We ran PET-MAD-S 1.6 (machine-learned potential) on Hf5TaRu6 [#71] and found that its GH is 81.38 GPa, its Young's modulus (Voigt–Reuss–Hill average) is 207.8 GPa, its Poisson's ratio (Hill) is 0.277, its polycrystalline longitudinal sound velocity is 4.367 km s⁻¹, its transverse wave speed cT in a polycrystalline solid is 2.426 km s⁻¹ and its elastic-constant Debye temperature TD is 314.0 K.

We ran SCAN on ZnPb3S4 [#221] and found that its electronic density of states near the Fermi level (within about 0.4 eV) is 0.148 states/eV per atom.

When a neutral Sr vacancy in Sr3Ir4Sn4 [I-42m] (33-atom cell, from the pure elements) is calculated with MS-PBEl (remark: doubtful: it includes the strain energy of another functional's geometry), the formation energy is 2.32 eV.

We ran r2SCAN meta-GGA on Te substituting for I in AgCu2I4 [I-4] (1 in 20) and found that its lattice constant a is 6.173 Å, its length of lattice vector c is 11.87 Å, its average bond length at the dopant site (3 nearest neighbors) is 2.552 Å and its atomic volume change ΔΩ/Ω0 is -0.617 %.

When a freestanding sheet of Sn2O3 (ditin trioxide) [#12] (1 layer) is calculated with HISS, the electron effective mass is 0.48 m₀.

When a neutral Al-on-Ir antisite in Ir2Cu3Al5 [C2/m] (30-atom cell, from the pure elements) is calculated with DFT (PBEsol), the formation energy is 1.52 eV.

When a Mg-for-Ga substitution in MAX-phase niobium gallium carbide (1 in 8) is calculated with SevenNet-l3i5 (machine-learned potential), the substitution energy E_sub is 1.10 eV.

When an In-for-Cd substitution in CdHg2SeTe2 [#5] (1 in 4) is calculated with r2SCAN meta-GGA, the calculated widest band gap in the vicinity of the Fermi level is 0.379 eV and the calculated ε(lowest unoccupied) − ε(highest occupied) is 0.000 eV.

When a Tl-for-Sn substitution in SnGaF5 [#15] (1 in 4) is calculated with AM05, the total spin magnetic moment of the cell is 1 Bohr magnetons and the max. atomic spin moment ms is 0.401 Bohr magnetons.

When MnPt2Al [#123] is calculated with DFT (PBEsol) (remark: not the ground state), the average volume per atom is 14.3 Å^3/atom.

When a Zn6S5Se(10-10) slab [#157] (17.2 Å film) is calculated with r2SCAN meta-GGA, the electron affinity (EA) is 3.41 eV.

We ran BEEF-vdW on a La3PAs2(100) slab [#71] (8.6 Å film) and found that its IP is 3.76 eV.